Relaxed structures from a DFT study of interstitial H in amorphous In-Ti oxide (In:Ti = 5:1)

They can include metastable forms and reference structures, such as a clean host or a free molecule. Learned potentials proposed many of the starting structures, and made any amorphous part.

A periodic cell (HIn50O95Ti10, charge +1), relaxed in r2SCAN:
156
Lattice="12.5482 0 0 0 12.5482 0 0 0 12.5482" pbc="T T T"
O 1.603 1.311 0.015
Ti 9.477 0.957 0.059
O 7.346 1.35 0.214
In 1.934 8.57 0.213
In 2.72 12.103 0.185
O 11.394 1.398 0.345
In 8.316 8.897 0.261
O 11.019 4.889 0.423
Ti 0.414 5.419 0.407
O 8.986 6.867 0.388
Ti 5.307 9.457 0.546
O 11.788 10.891 0.547
O 1.889 6.456 0.578
O 11.718 7.468 0.613
O 6.986 10.553 0.745
O 3.972 8.126 0.837
In 5.877 12.485 0.79
O 9.412 2.883 0.954
O 4.073 0.978 1.083
In 7.161 5.824 1.113
O 4.34 10.845 1.123
O 6.574 8.032 1.339
O 5.02 5.688 1.5
O 9.31 0.163 1.707
In 11.395 9.325 1.847
In 11.287 3.142 1.936
O 3.249 3.429 1.936
In 10.29 6.277 1.944
In 12.115 12.473 1.901
O 1.076 9.003 2.098
O 9.236 9.454 2.106
O 1.661 12.11 2.095
In 7.894 2.07 2.152
O 0.295 4.602 2.186
O 7.023 3.968 2.48
O 6.733 0.308 2.726
In 8.174 11.186 2.708
In 4.075 7.252 2.794
In 5.003 3.961 2.879
O 8.29 6.27 2.912
In 3.225 1.129 2.967
O 11.454 1.444 3.202
O 2.315 6.338 3.337
O 11.207 7.683 3.253
In 2.17 10.459 3.253
O 10.32 4.518 3.413
In 7.239 8.045 3.423
In 1.966 4.278 3.5
O 3.761 9.166 3.52
O 11.754 10.89 3.474
In 0.768 7.562 3.736
O 1.71 2.202 3.797
O 6.744 10.021 3.785
O 4.966 2.087 4.082
O 3.561 11.922 4.119
O 8.371 2.311 4.273
In 8.301 4.604 4.27
O 5.482 7.003 4.351
O 3.998 4.588 4.623
In 4.994 10.393 4.711
O 8.558 12.044 4.719
In 6.695 0.934 4.75
In 10.088 1.031 4.754
O 1.058 9.372 4.887
O 8.4 8.055 5.117
In 11.431 4.576 5.241
In 10.422 7.584 5.198
O 12.366 6.53 5.334
Ti 12.269 10.857 5.259
O 0.965 12.218 5.271
O 0.982 4.115 5.502
In 0.752 1.877 5.584
O 11.183 2.535 5.814
O 6.997 5.103 5.808
Ti 4.559 6.188 5.92
In 4.364 2.936 5.988
O 9.809 5.727 6.029
O 10.797 9.434 6.042
O 10.911 12.035 6.05
O 5.573 12.227 6.03
O 2.87 6.879 6.144
In 2.995 12.105 6.193
O 3.689 10.165 6.296
In 9.076 10.747 6.433
O 2.795 1.673 6.53
O 6.318 2.142 6.679
In 7.377 7.236 6.693
In 2.154 8.885 6.741
In 1.188 5.712 6.913
O 5.346 7.251 7.149
O 4.567 4.637 7.203
O 0.389 10.478 7.265
O 7.999 9.201 7.49
O 7.941 12.223 7.531
In 7.206 3.935 7.561
Ti 6.33 0.413 7.666
O 0.406 1.544 7.683
O 0.646 7.625 7.712
O 9.217 3.683 7.97
O 11.973 4.732 7.98
In 11.07 2.722 8.069
In 11.636 9.03 8.091
H 6.541 9.403 8.053
In 11.904 12.193 8.058
O 2.22 12.144 8.151
In 9.969 5.642 8.266
O 7.782 6.107 8.404
O 10.339 0.885 8.532
Ti 2.285 1.412 8.572
O 4.025 2.173 8.75
O 2.159 5.438 8.845
O 2.751 9.056 8.8
O 5.825 9.46 8.755
O 10.346 10.599 8.823
O 5.164 11.996 8.782
O 10.324 7.627 8.94
In 4.242 4.452 9.297
O 6.774 1.278 9.401
In 8.772 9.12 9.447
O 6.397 4.102 9.468
In 4.489 8.104 9.519
In 8.73 0.284 9.597
In 1.313 7.467 9.708
In 1.827 10.79 9.738
O 1.564 2.49 9.851
In 0.641 4.396 9.934
Ti 4.671 0.919 10.14
O 0.152 9.306 10.058
Ti 5.959 10.819 10.112
O 7.724 10.922 10.112
O 0.075 12.155 10.143
Ti 7.248 6.013 10.248
O 11.51 3.087 10.267
O 5.284 6.341 10.262
O 2.981 0.308 10.366
O 9.447 5.519 10.395
O 7.611 7.727 10.679
O 8.931 2.119 10.948
O 12.53 6.218 10.852
O 2.914 7.617 10.995
In 6.906 2.77 11.09
In 11.293 10.704 11.057
In 0.117 1.51 11.161
O 3.521 4.437 11.248
In 10.598 7.089 11.335
O 5.245 9.427 11.251
O 5.389 12.111 11.321
O 4.904 2.213 11.401
O 9.861 9.13 11.363
O 9.784 12.22 11.372
In 9.931 3.849 11.505
O 7.229 4.824 11.823
O 2.125 10.395 11.778
O 0.995 3.981 12.098
In 3.897 6.18 12.233
In 3.027 2.818 12.465

A periodic cell (HIn50O95Ti10, charge +1), relaxed in HSE06:
156
Lattice="12.5482 0 0 0 12.5482 0 0 0 12.5482" pbc="T T T"
Ti 9.486 0.959 0.062
O 7.348 1.349 0.197
In 1.942 8.594 0.233
In 2.717 12.098 0.223
O 11.4 1.378 0.341
In 8.329 8.913 0.292
Ti 0.398 5.406 0.41
O 8.959 6.883 0.377
O 11.014 4.891 0.453
O 11.781 10.886 0.547
O 1.841 6.48 0.606
O 11.666 7.482 0.619
Ti 5.315 9.461 0.55
O 6.977 10.545 0.737
O 3.966 8.134 0.836
In 5.884 12.486 0.759
O 9.424 2.87 0.972
O 4.076 0.957 1.107
In 7.124 5.847 1.072
O 4.358 10.84 1.113
O 6.568 8.046 1.337
O 4.994 5.691 1.479
O 9.285 0.148 1.675
In 11.395 9.327 1.848
O 3.251 3.423 1.932
In 10.257 6.305 1.935
In 12.103 12.459 1.904
In 11.264 3.149 1.975
In 7.878 2.045 2.123
O 1.077 9.009 2.106
O 9.257 9.491 2.095
O 1.649 12.103 2.106
O 0.297 4.562 2.173
O 6.988 3.934 2.445
O 6.726 0.293 2.709
In 8.155 11.174 2.718
In 4.032 7.271 2.784
In 4.985 3.984 2.881
O 8.249 6.246 2.864
In 3.243 1.138 2.992
O 11.432 1.43 3.186
O 2.296 6.338 3.349
O 11.207 7.679 3.251
In 2.155 10.463 3.279
In 7.172 8.003 3.439
In 1.952 4.275 3.502
O 10.308 4.547 3.453
O 3.755 9.184 3.535
O 11.763 10.883 3.491
In 0.763 7.575 3.747
O 1.742 2.208 3.839
O 6.719 9.993 3.786
O 4.976 2.091 4.089
O 8.375 2.282 4.231
In 8.261 4.554 4.174
O 3.533 11.936 4.152
O 5.459 6.906 4.255
O 3.978 4.56 4.62
In 6.701 0.94 4.722
In 4.983 10.426 4.724
O 8.574 12.035 4.702
In 10.097 1.026 4.754
O 1.058 9.382 4.902
O 8.415 8.013 5.062
In 10.444 7.609 5.198
In 11.401 4.604 5.294
O 12.381 6.542 5.333
Ti 12.247 10.855 5.275
O 0.915 12.234 5.283
O 0.955 4.134 5.508
In 0.76 1.911 5.613
O 11.182 2.544 5.809
O 7.092 5.04 5.785
Ti 4.555 6.178 5.899
In 4.37 2.926 5.994
O 5.666 12.2 6.006
O 9.876 5.825 6.144
O 10.794 9.446 6.051
O 10.896 12.033 6.057
O 2.884 6.889 6.176
In 2.885 12.088 6.204
O 3.661 10.193 6.296
In 9.062 10.749 6.419
O 2.813 1.655 6.556
O 6.328 2.13 6.678
In 7.481 7.183 6.67
In 2.17 8.877 6.763
In 1.191 5.726 6.919
O 5.445 7.258 6.961
O 4.561 4.65 7.179
O 0.369 10.482 7.261
O 8.039 9.182 7.473
O 7.976 12.237 7.531
Ti 6.363 0.399 7.631
In 7.262 3.908 7.553
O 0.409 1.541 7.685
O 0.652 7.638 7.726
O 9.259 3.684 7.978
O 11.995 4.721 8.005
In 11.092 2.714 8.079
In 11.639 9.037 8.109
H 6.471 9.338 8.05
In 11.913 12.198 8.067
O 2.179 12.144 8.174
In 10.001 5.644 8.315
O 7.806 6.078 8.392
O 10.362 0.887 8.561
Ti 2.312 1.411 8.606
O 4.03 2.193 8.764
O 2.742 9.057 8.833
O 5.795 9.433 8.764
O 5.206 12.007 8.759
O 2.15 5.447 8.855
O 10.375 10.589 8.868
O 10.346 7.635 8.982
In 4.259 4.488 9.28
O 6.795 1.283 9.386
O 6.404 4.095 9.435
In 8.774 9.119 9.435
In 8.734 0.31 9.6
In 1.292 7.465 9.724
In 4.454 8.157 9.651
O 1.553 2.488 9.836
In 1.804 10.789 9.753
In 0.647 4.396 9.937
Ti 4.708 0.938 10.119
O 0.158 9.308 10.078
Ti 5.972 10.832 10.084
O 7.717 10.926 10.076
Ti 7.217 6.019 10.211
O 5.272 6.347 10.166
O 0.07 12.151 10.162
O 3.024 0.349 10.314
O 11.532 3.083 10.29
O 9.465 5.512 10.418
O 7.598 7.705 10.62
O 12.519 6.215 10.867
O 8.935 2.146 10.967
O 2.881 7.598 11.032
In 6.917 2.792 11.074
In 11.264 10.711 11.056
In 0.123 1.499 11.165
O 3.562 4.422 11.249
In 10.581 7.105 11.334
O 5.257 9.45 11.259
O 5.403 12.108 11.29
O 4.935 2.193 11.406
O 9.829 9.139 11.366
O 9.764 12.235 11.368
In 9.967 3.848 11.512
O 7.182 4.855 11.794
O 2.15 10.408 11.783
O 1.02 4.014 12.097
In 3.81 6.144 12.28
O 1.643 1.309 12.521
In 3.066 2.802 12.463

A periodic cell (HIn50O95Ti10, charge +1), relaxed in r2SCAN:
156
Lattice="12.5482 0 0 0 12.5482 0 0 0 12.5482" pbc="T T T"
Ti 9.49 0.948 0.042
O 7.356 1.336 0.191
In 1.956 8.574 0.213
In 2.749 12.097 0.175
O 11.409 1.393 0.331
In 8.324 8.913 0.26
O 11.016 4.898 0.4
Ti 0.418 5.424 0.399
O 8.991 6.883 0.386
O 1.893 6.457 0.551
O 11.722 7.472 0.62
Ti 5.319 9.45 0.571
O 11.812 10.892 0.571
O 3.975 8.114 0.844
O 7.001 10.559 0.768
In 5.887 12.47 0.759
O 9.417 2.875 0.925
O 4.093 0.981 1.077
In 7.171 5.827 1.104
O 4.33 10.84 1.137
O 6.588 8.028 1.353
O 5.032 5.686 1.489
O 9.32 0.164 1.692
In 11.291 3.146 1.902
O 3.255 3.433 1.919
In 10.297 6.279 1.941
In 11.406 9.327 1.866
In 12.148 12.486 1.9
In 7.895 2.067 2.129
O 1.093 9 2.096
O 9.249 9.459 2.106
O 1.687 12.111 2.087
O 0.299 4.605 2.17
O 7.033 3.968 2.458
O 6.744 0.308 2.713
In 8.187 11.192 2.718
In 4.09 7.239 2.795
In 5.013 3.955 2.86
O 8.297 6.268 2.91
In 3.243 1.12 2.96
O 11.476 1.464 3.181
In 2.212 10.452 3.231
O 2.315 6.338 3.316
O 11.209 7.68 3.258
O 10.328 4.514 3.382
In 7.247 8.042 3.432
In 1.973 4.277 3.481
O 3.796 9.156 3.522
O 11.762 10.905 3.453
In 0.774 7.562 3.743
O 1.734 2.202 3.792
O 6.771 10.018 3.803
O 4.982 2.09 4.068
O 3.583 11.915 4.112
O 8.379 2.323 4.253
In 8.313 4.598 4.264
O 5.484 6.992 4.373
O 3.997 4.59 4.6
In 6.713 0.933 4.74
In 10.104 1.055 4.723
In 5.015 10.39 4.722
O 8.581 12.072 4.73
O 1.072 9.38 4.867
In 11.444 4.572 5.204
In 10.403 7.572 5.197
O 8.371 7.984 5.153
Ti 12.293 10.87 5.231
O 0.99 12.225 5.243
O 12.356 6.534 5.334
O 0.989 4.123 5.487
In 0.77 1.885 5.579
O 11.192 2.544 5.8
O 6.991 5.048 5.808
Ti 4.498 6.178 5.913
In 4.366 2.935 5.966
O 9.806 5.687 5.999
O 10.775 9.446 5.986
O 10.968 12.082 6.02
O 5.582 12.225 6.013
O 2.826 6.889 6.115
In 3.007 12.106 6.185
O 3.691 10.164 6.293
O 2.81 1.665 6.523
In 9.177 10.847 6.507
O 6.309 2.138 6.671
In 7.297 7.141 6.659
In 2.139 8.9 6.734
In 1.166 5.713 6.916
O 4.505 4.635 7.185
O 5.288 7.223 7.164
O 0.374 10.474 7.225
O 7.913 9.223 7.458
O 7.921 12.233 7.537
In 7.218 3.894 7.567
Ti 6.303 0.413 7.66
O 0.414 1.575 7.675
O 0.631 7.633 7.706
H 6.987 9.484 7.797
O 9.221 3.673 7.988
O 11.967 4.739 7.979
In 11.618 9.037 8.048
In 11.954 12.217 8.032
In 11.074 2.717 8.059
O 2.163 12.15 8.116
In 9.962 5.641 8.245
O 7.772 6.099 8.393
O 10.347 0.867 8.508
Ti 2.309 1.421 8.583
O 10.232 10.596 8.612
O 4.033 2.179 8.749
O 2.149 5.456 8.843
O 10.268 7.652 8.85
O 2.726 9.066 8.791
O 5.83 9.468 8.769
O 5.143 12.004 8.755
In 4.229 4.441 9.284
O 6.763 1.271 9.406
O 6.386 4.1 9.457
In 4.496 8.12 9.489
In 8.769 9.124 9.454
In 8.732 0.273 9.585
In 1.309 7.492 9.7
In 1.836 10.811 9.724
O 1.57 2.511 9.84
In 0.631 4.411 9.927
O 0.111 9.34 10.015
Ti 5.955 10.743 10.049
Ti 4.689 0.884 10.149
O 7.735 10.914 10.105
O 0.058 12.156 10.13
Ti 7.233 6.018 10.236
O 2.958 0.317 10.311
O 11.511 3.087 10.256
O 5.29 6.351 10.257
O 9.47 5.533 10.376
O 7.633 7.725 10.674
O 12.525 6.243 10.838
O 8.937 2.107 10.928
O 2.924 7.636 10.978
In 0.13 1.52 11.149
In 6.907 2.764 11.076
In 11.338 10.707 11.107
O 3.533 4.443 11.243
O 9.887 9.139 11.346
O 5.287 9.398 11.307
O 5.32 12.067 11.306
O 4.91 2.202 11.394
In 10.596 7.083 11.352
O 9.811 12.206 11.353
In 9.924 3.85 11.481
O 7.251 4.825 11.807
O 2.097 10.403 11.767
O 0.991 3.985 12.085
In 3.909 6.194 12.214
O 1.624 1.303 12.54
In 3.041 2.819 12.452

A periodic cell (HIn50O95Ti10, charge +1), relaxed in HSE06:
156
Lattice="12.5482 0 0 0 12.5482 0 0 0 12.5482" pbc="T T T"
Ti 9.502 0.948 0.047
O 7.357 1.329 0.17
In 1.959 8.592 0.237
In 2.746 12.088 0.217
O 11.415 1.373 0.33
In 8.342 8.935 0.295
O 11.01 4.901 0.437
Ti 0.402 5.409 0.401
O 8.966 6.905 0.37
O 1.849 6.475 0.582
O 11.672 7.494 0.62
Ti 5.326 9.453 0.574
O 11.815 10.891 0.58
In 5.893 12.465 0.725
O 3.969 8.121 0.841
O 6.994 10.55 0.762
O 9.428 2.86 0.945
O 4.098 0.959 1.099
In 7.132 5.853 1.057
O 4.347 10.834 1.126
O 6.582 8.041 1.347
O 5.005 5.687 1.458
O 9.296 0.148 1.66
In 11.266 3.158 1.948
O 3.255 3.427 1.915
In 10.263 6.311 1.928
In 11.411 9.332 1.873
In 12.143 12.478 1.909
In 7.874 2.037 2.095
O 1.095 9.004 2.11
O 9.274 9.501 2.098
O 1.679 12.106 2.102
O 0.301 4.566 2.157
O 6.995 3.931 2.415
O 6.737 0.29 2.696
In 8.17 11.181 2.738
In 4.041 7.256 2.778
In 4.993 3.98 2.858
O 8.255 6.243 2.854
In 3.265 1.127 2.984
O 11.455 1.453 3.17
O 2.296 6.335 3.335
O 11.21 7.676 3.254
In 2.197 10.456 3.263
O 10.317 4.548 3.43
In 7.171 7.999 3.443
In 1.956 4.271 3.483
O 3.786 9.168 3.54
O 11.778 10.899 3.471
O 1.767 2.206 3.832
In 0.77 7.573 3.758
O 6.74 9.99 3.798
O 4.995 2.095 4.073
In 8.269 4.537 4.147
O 3.56 11.927 4.142
O 8.381 2.293 4.202
O 5.462 6.885 4.256
O 3.976 4.56 4.596
In 6.719 0.934 4.712
In 10.11 1.052 4.725
In 5.003 10.416 4.736
O 8.597 12.067 4.721
O 1.072 9.39 4.886
O 8.383 7.948 5.09
In 10.421 7.603 5.191
Ti 12.277 10.87 5.248
In 11.404 4.606 5.273
O 12.368 6.548 5.336
O 0.95 12.237 5.257
O 0.958 4.142 5.492
In 0.774 1.921 5.601
O 11.184 2.556 5.796
O 7.1 4.972 5.778
Ti 4.494 6.169 5.885
In 4.371 2.927 5.97
O 10.772 9.458 5.994
O 10.963 12.087 6.026
O 5.658 12.208 5.993
O 9.869 5.804 6.132
O 2.84 6.904 6.154
In 2.915 12.098 6.197
O 3.662 10.193 6.296
O 2.828 1.654 6.546
In 9.189 10.86 6.528
In 7.417 7.039 6.613
O 6.317 2.131 6.669
In 2.153 8.897 6.762
In 1.169 5.73 6.922
O 5.406 7.22 6.955
O 4.504 4.649 7.16
O 0.354 10.476 7.224
O 7.939 9.189 7.45
O 7.952 12.256 7.533
Ti 6.332 0.407 7.626
In 7.274 3.858 7.564
O 0.415 1.582 7.671
O 0.632 7.648 7.724
H 7.013 9.425 7.748
O 9.263 3.672 7.998
O 11.988 4.729 8.002
In 11.976 12.228 8.036
In 11.093 2.708 8.073
In 11.615 9.044 8.068
O 2.112 12.157 8.136
In 9.997 5.644 8.304
O 7.798 6.06 8.384
O 10.374 0.863 8.538
Ti 2.331 1.426 8.611
O 10.224 10.582 8.6
O 5.18 12.024 8.731
O 4.034 2.198 8.766
O 2.71 9.074 8.833
O 5.793 9.454 8.782
O 2.14 5.464 8.851
O 10.299 7.659 8.926
In 4.242 4.476 9.265
O 6.786 1.278 9.392
O 6.389 4.093 9.426
In 8.765 9.12 9.452
In 8.737 0.293 9.588
In 4.463 8.187 9.639
In 1.286 7.496 9.715
In 1.814 10.819 9.744
O 1.556 2.506 9.826
In 0.639 4.413 9.93
O 0.102 9.353 10.034
Ti 5.966 10.753 10.01
Ti 4.718 0.895 10.132
O 7.73 10.918 10.06
O 0.047 12.152 10.149
Ti 7.194 6.019 10.198
O 5.266 6.355 10.171
O 2.996 0.342 10.265
O 11.533 3.083 10.279
O 9.491 5.521 10.406
O 7.615 7.697 10.611
O 8.943 2.131 10.948
O 12.517 6.242 10.852
O 2.885 7.619 11.017
In 6.917 2.78 11.058
In 11.318 10.717 11.124
In 0.137 1.512 11.156
O 3.562 4.423 11.239
In 10.58 7.108 11.341
O 5.296 9.42 11.318
O 5.332 12.064 11.273
O 9.798 12.217 11.349
O 4.938 2.18 11.398
O 9.857 9.161 11.351
In 9.961 3.846 11.493
O 7.201 4.853 11.777
O 2.115 10.412 11.778
O 1.007 4.013 12.083
In 3.824 6.155 12.252
O 1.664 1.298 12.502
In 3.082 2.798 12.452

A periodic cell (HIn50O95Ti10, charge -1), relaxed in r2SCAN:
156
Lattice="12.5482 0 0 0 12.5482 0 0 0 12.5482" pbc="T T T"
Ti 9.478 0.987 0.048
O 1.618 1.306 0.037
O 7.353 1.373 0.186
In 2.714 12.051 0.205
In 1.909 8.499 0.258
In 8.348 8.862 0.283
O 11.415 1.43 0.357
O 11.034 4.901 0.363
Ti 0.437 5.385 0.366
O 9.042 6.835 0.41
O 1.933 6.39 0.556
O 11.787 7.463 0.63
Ti 5.344 9.446 0.553
O 11.824 10.926 0.566
O 7.03 10.543 0.692
In 5.896 12.47 0.732
O 9.407 2.905 0.922
O 3.969 8.133 0.865
O 4.096 0.976 1.066
In 7.186 5.832 1.109
O 4.367 10.855 1.095
O 6.606 8.001 1.327
O 5.028 5.711 1.526
O 9.315 0.198 1.696
In 11.434 9.337 1.849
In 11.284 3.135 1.89
O 3.287 3.448 1.915
In 12.162 12.497 1.906
In 10.323 6.269 1.96
In 7.876 2.094 2.125
O 0.292 4.573 2.139
O 9.317 9.5 2.06
O 1.694 12.098 2.125
O 1.087 8.992 2.16
O 7.032 3.997 2.439
In 8.164 11.177 2.629
O 6.736 0.328 2.683
In 4.007 7.248 2.814
In 5.022 4.003 2.901
In 3.264 1.115 2.958
O 8.282 6.315 2.954
O 11.49 1.464 3.21
O 10.302 4.51 3.345
O 2.221 6.354 3.305
O 11.156 7.7 3.29
In 2.242 10.45 3.28
In 1.963 4.276 3.461
In 7.142 8.015 3.53
O 6.66 10.02 3.514
O 11.777 10.926 3.479
O 3.79 9.145 3.596
O 1.71 2.195 3.727
In 0.708 7.586 3.825
O 4.992 2.1 4.037
O 3.627 11.915 4.107
O 8.363 2.298 4.237
In 8.264 4.645 4.302
O 5.392 6.958 4.397
O 3.903 4.573 4.599
In 6.692 0.916 4.722
In 10.069 1.05 4.706
O 8.559 12.033 4.657
In 5.08 10.313 4.841
O 1.07 9.402 4.91
In 11.389 4.605 5.183
In 10.24 7.62 5.212
O 8.224 8.045 5.273
Ti 12.303 10.868 5.252
O 0.991 12.257 5.266
O 0.917 4.138 5.436
O 12.256 6.571 5.398
In 0.689 1.897 5.482
O 6.685 4.762 5.616
O 11.121 2.571 5.781
In 4.445 2.948 5.931
O 9.697 5.656 5.91
Ti 4.525 6.142 5.943
H 6.132 9.392 6.041
O 10.885 9.457 5.974
O 10.933 12.092 6.037
O 5.524 12.283 6.028
O 2.805 6.855 6.078
In 3.024 12.175 6.159
O 3.585 10.234 6.316
O 2.775 1.765 6.434
In 9.157 10.854 6.361
O 6.329 2.125 6.685
In 2.168 8.883 6.769
In 1.137 5.722 6.896
In 6.978 8.073 7.074
O 4.46 4.579 7.22
O 5.115 7.135 7.33
O 0.413 10.55 7.284
In 7.141 4.045 7.494
O 7.967 12.277 7.47
O 0.376 1.615 7.597
O 8.568 9.301 7.554
Ti 6.353 0.436 7.666
O 0.668 7.658 7.721
O 11.903 4.78 7.945
In 10.998 2.791 8.025
O 9.142 3.774 7.969
In 11.649 9.081 8.076
In 11.925 12.244 8.094
In 9.851 5.752 8.189
O 2.295 12.266 8.203
Ti 2.249 1.513 8.385
O 7.68 6.312 8.358
O 10.332 0.935 8.497
O 4.031 2.063 8.743
O 2.124 5.414 8.824
O 2.789 9.1 8.829
O 6.101 9.213 8.83
O 5.214 11.889 8.752
O 10.426 7.633 9
O 10.52 10.687 8.976
In 4.214 4.33 9.297
O 6.787 1.267 9.369
O 6.379 4.136 9.428
In 4.512 8.089 9.528
In 8.752 0.293 9.592
In 8.887 9.175 9.557
In 1.326 7.488 9.715
O 1.594 2.478 9.8
In 1.883 10.812 9.801
In 0.608 4.391 9.892
O 0.204 9.318 10.047
Ti 6.055 10.674 9.984
O 7.818 10.944 10.082
Ti 4.667 0.733 10.162
O 11.493 3.097 10.242
Ti 7.266 6.081 10.236
O 0.148 12.216 10.16
O 9.436 5.556 10.344
O 5.354 6.379 10.409
O 3.085 12.547 10.615
O 7.714 7.753 10.773
O 8.922 2.135 10.912
O 0.016 6.212 10.862
In 6.88 2.764 11.031
O 2.938 7.583 10.984
In 11.376 10.738 11.073
In 0.153 1.565 11.175
O 5.621 12.067 11.241
O 4.895 2.128 11.335
O 3.577 4.408 11.261
In 10.639 7.076 11.339
O 5.254 9.427 11.281
O 9.959 9.136 11.439
O 9.838 12.264 11.376
In 9.875 3.887 11.472
O 7.294 4.803 11.808
O 2.01 10.321 11.871
O 1 3.942 12.049
In 3.961 6.181 12.224
In 3.084 2.774 12.469

A periodic cell (HIn50O95Ti10, charge -1), relaxed in HSE06:
156
Lattice="12.5482 0 0 0 12.5482 0 0 0 12.5482" pbc="T T T"
Ti 9.481 0.993 0.05
O 7.359 1.387 0.184
In 2.727 12.053 0.214
In 1.94 8.507 0.285
In 8.357 8.86 0.291
O 11.428 1.416 0.354
O 11.037 4.897 0.37
Ti 0.433 5.382 0.363
O 9.026 6.833 0.425
O 1.915 6.402 0.555
Ti 5.361 9.453 0.561
O 11.811 10.913 0.571
O 11.749 7.449 0.657
O 7.034 10.536 0.695
In 5.911 12.48 0.713
O 9.425 2.888 0.925
O 3.98 8.138 0.872
O 4.104 0.962 1.088
In 7.169 5.845 1.106
O 4.395 10.858 1.08
O 6.61 8.014 1.337
O 5.02 5.717 1.514
O 9.308 0.184 1.66
In 11.286 3.13 1.89
O 3.296 3.457 1.899
In 11.434 9.324 1.85
In 12.155 12.476 1.905
In 10.308 6.273 1.966
O 9.333 9.522 2.037
In 7.874 2.104 2.111
O 0.307 4.541 2.116
O 1.691 12.09 2.121
O 1.083 8.985 2.171
O 7.021 3.994 2.433
In 8.161 11.17 2.626
O 6.753 0.33 2.664
In 3.987 7.263 2.818
In 5.02 4.008 2.89
In 3.276 1.106 2.974
O 8.258 6.313 2.955
O 11.485 1.452 3.19
O 10.307 4.522 3.343
O 2.206 6.365 3.317
O 11.148 7.693 3.305
In 2.228 10.448 3.291
In 1.967 4.28 3.446
O 6.681 10.013 3.548
O 11.786 10.91 3.492
In 7.107 8 3.568
O 3.794 9.169 3.592
O 1.746 2.206 3.749
In 0.697 7.596 3.845
O 5.002 2.093 4.028
O 3.589 11.925 4.149
O 8.373 2.293 4.215
In 8.26 4.654 4.297
O 5.369 6.918 4.367
O 3.902 4.549 4.579
O 8.588 12.037 4.636
In 6.713 0.924 4.695
In 10.079 1.05 4.694
In 5.076 10.345 4.849
O 1.076 9.41 4.927
In 11.384 4.615 5.182
In 10.231 7.621 5.22
O 8.215 8.001 5.29
Ti 12.275 10.855 5.262
O 0.934 12.272 5.257
O 0.904 4.151 5.426
O 12.256 6.577 5.41
In 0.685 1.918 5.476
O 6.707 4.731 5.627
O 11.123 2.575 5.766
In 4.433 2.925 5.909
O 9.709 5.657 5.91
Ti 4.522 6.114 5.941
H 6.062 9.297 5.994
O 10.874 9.457 5.977
O 10.921 12.09 6.037
O 5.647 12.24 5.995
O 2.812 6.846 6.1
In 2.885 12.137 6.168
O 3.572 10.254 6.326
O 2.78 1.734 6.441
In 9.15 10.881 6.359
O 6.302 2.117 6.687
In 2.211 8.855 6.78
In 1.128 5.727 6.901
In 6.974 8.08 7.086
O 4.408 4.548 7.197
O 5.162 7.074 7.275
O 0.398 10.575 7.265
In 7.14 4.025 7.503
O 8.007 12.329 7.472
Ti 6.377 0.429 7.635
O 0.372 1.61 7.576
O 8.512 9.364 7.55
O 0.694 7.671 7.73
O 11.891 4.772 7.948
In 10.993 2.792 8.017
O 9.14 3.78 7.969
In 11.677 9.089 8.075
In 11.92 12.245 8.104
In 9.841 5.753 8.196
O 2.272 12.28 8.239
Ti 2.228 1.518 8.374
O 7.687 6.323 8.386
O 10.353 0.945 8.526
O 5.255 11.905 8.743
O 3.998 2.056 8.773
O 2.094 5.403 8.827
O 6.052 9.219 8.829
O 10.42 7.646 8.94
O 2.796 9.104 8.852
O 10.543 10.671 8.983
O 6.797 1.287 9.349
In 4.185 4.274 9.273
O 6.342 4.151 9.413
In 8.918 9.174 9.535
In 8.744 0.328 9.596
In 4.505 8.134 9.63
In 1.32 7.492 9.728
O 1.564 2.473 9.77
In 1.883 10.81 9.834
In 0.586 4.397 9.893
O 0.216 9.328 10.047
Ti 6.084 10.683 9.971
O 7.831 10.94 10.043
Ti 4.687 0.719 10.156
Ti 7.254 6.112 10.244
O 0.145 12.211 10.173
O 11.498 3.095 10.251
O 9.463 5.568 10.356
O 5.379 6.431 10.462
O 3.146 12.49 10.633
O 7.74 7.766 10.756
O 8.912 2.164 10.92
O 0.002 6.228 10.864
In 6.877 2.784 11.016
O 2.923 7.575 11.002
In 11.364 10.745 11.077
In 0.156 1.561 11.173
O 3.606 4.396 11.25
O 5.674 12.077 11.219
O 4.911 2.104 11.334
O 5.281 9.456 11.296
In 10.629 7.074 11.362
O 9.965 9.125 11.431
O 9.829 12.285 11.366
In 9.891 3.892 11.468
O 7.288 4.824 11.797
O 2.011 10.319 11.899
O 1.008 3.975 12.032
In 3.945 6.163 12.23
O 1.656 1.313 12.539
In 3.116 2.767 12.467
